Simulation summary

Within DD-r2SCAN, the (F_O + v_O) complex in monoclinic hafnium oxide (P21/c, no. 14) (on O bonded to 4 Hf at 2.20 Å on average and O bonded to 3 Hf at 2.08 Å on average, magnetization 1 μB per cell at charge 0 and 0 μB per cell at charge -1) is found to have a mass-weighted lattice relaxation ΔQ between the 0 and -1 charge states of 2.16 amu^½ Å and a maximum displacement of any atom between the q = 0 and q = -1 geometries of 0.09 Å.